DFT results

scalar-relativistic r²SCAN gives an isolated pair of neutral Y and Ag atoms (lowest electronic state found, positive if the Ag end is positive) a net electric dipole at a pair distance of 2.2 Å of -1.42 D and a net electric dipole at a pair distance of 2.4 Å of -1.63 D.
ωB97M-V//ωB97X-D3(BJ) gives the gas-phase ion-pair formation e⁻ + WOI2 → WI2⁺ + O⁻ + e⁻ (remark: not checked against measurements) a thermodynamic energy threshold E$_{thr}$ at 0 K of 13.91 eV.
r²SCAN+rVV10 gives La-doped m-Hf$_{0.5}$Zr$_{0.5}$O$_{2}$ (P21/c), 6.25 cat% La, with 1.56% compensating O vacancies (epitaxial constraint: polar phase (111), biaxial strain +1%, orientation of lowest energy for this phase, 1 SQS, Hf$_{15}$Zr$_{15}$La$_{2}$O$_{63}$) (remark: not checked against measurements) an energy difference from the polar Pca2_1 film, E − E$_{film}$(Pca2_1) of 31.3 meV per formula unit.
optB88-vdW//rev-vdW-DF2 gives the decomposition of surface-bound NHN to surface-bound N$_{2}$ and hydrogen adatom on W(110) (remark: not checked against measurements) a reaction energy with each species adsorbed separately of -0.29 eV.
hybrid DFT (HSE06) predicts that diffusion of interstitial Co in monoclinic HfO$_{2}$ [P2$_{1}$/c, No. 14] (path: the lowest for long-range travel within one plane, charge 0) (remark: not checked against measurements) has a migration barrier of 2.19 eV.
HSE06-D3(BJ)//r²SCAN+rVV10 predicts that the reaction O-Hf(NEtMe)3* + H → O-Hf(NEtMe)2(NMeCHMe)* + H2 (hydrogen abstraction by a radical; following O-H* + Hf(NEtMe)4 → O-Hf(NEtMe)3* + HNEtMe; the grafted Hf is bonded to one O and one OH of the surface) on SiO$_{2}$(101) surface (α-cristobalite) bearing 4.9 OH/nm² as single silanols (1.63 nm² surface cell) (remark: not checked against measurements) has an adsorption energy before reaction (negative if bound) of 0.03 eV, an overall reaction energy, from separated reactants to separated products of -0.46 eV, a ΔE$_{rxn}$ from the separated reactants to the separated products, at the most favourable site found of -0.57 eV, a reaction energy ΔE, separated reactants → adsorbed products (before desorption) of -0.52 eV and a desorption energy E$_{des}$ (gaseous product) of 0.07 eV.
scalar-relativistic PBE0 gives a pair of neutral Ne and Se atoms in vacuum (ΔE = E$_{pair}$ − ΣE_atom, lowest electronic state identified) (remark: not checked against measurements) an interaction energy at a separation of 1.6 Å of 4.402 eV, an interaction energy at a separation of 1.8 Å of 2.616 eV, an interaction energy at a separation of 2 Å of 1.573 eV, an interaction energy at a separation of 2.2 Å of 0.782 eV, an interaction energy at a separation of 2.4 Å of 0.381 eV and an interaction energy at a separation of 2.6 Å of 0.180 eV.
hybrid DFT (HSE06) predicts that the Si-Ge pair ($\mathrm{Si_{Al}}$–$\mathrm{Ge_{Al}}$) in wurtzite AlN [P6$_{3}$mc, No. 186] (global-minimum configuration found for each charge state) (remark: not checked against measurements) has a lowest eigenvalue of the elastic dipole tensor in charge state -2, with the Fermi level at the VBM (positive for lattice expansion) of 8.9 eV, an elastic dipole P$_{mid}$ (intermediate eigenvalue, positive for outward expansion of the crystal), charge -2, E$_{F}$ = VBM of 15.7 eV and a P$_{max}$(q = -2, E$_{F}$ = E$_{VBM}$), largest eigenvalue of the elastic dipole tensor (positive = expansion) of 22.1 eV.
HSE06-D3//r²SCAN+rVV10 gives C2H5SH* on clean InP(110) (adsorbed as the whole molecule, 0.68 per square nanometre) (remark: the same calculation in r2SCAN+rVV10 missed its lab check) a binding energy to the surface (negative if bound) of -1.15 eV.
PBE0-D3(BJ)/SMD//B3LYP-D4 gives the aqueous cleavage of the Si-O bond of Si(CH3)3-OSiH3 (a cluster model of a low-k organosilicate) by acetic acid (3 further explicit waters, etchant at 1 mol/L, associative path) (remark: this method missed its lab check; in ωB97M-V/SMD it lies below a neighboring minimum, so is no barrier from that side) a ΔG$_{TS2}$ (Si-O breaking + H transfer, T = 25 °C, relative to the free reactants) of 109.6 kJ/mol.
scalar-relativistic r²SCAN gives a pair of neutral Xe and Pb atoms in vacuum (lowest-energy electronic solution found) a splitting between the two lowest-energy electron configurations found (R = 1.1 Å) of 0.97 eV and a splitting between the two lowest-energy electron configurations found (R = 3.25 Å) of 0.64 eV.
DFT (r2SCAN) predicts that the 13 O atoms (those within 4 Å of the defect) at an O vacancy holding two H (charge 0; as two H on metals; the missing O was bonded to 2 Ga and 1 Zn; nearest metals Ga at 1.9 Å, Ga at 2.0 Å, Zn at 2.2 Å, Ga at 3.1 Å and Ga at 3.2 Å) in amorphous 1:3:2 indium-gallium-zinc oxide (remark: not checked against measurements; a learned potential made the glass) has an average initial-state O 1s core-level binding energy shift relative to the same atoms in the defect-free structure of -0.14 eV.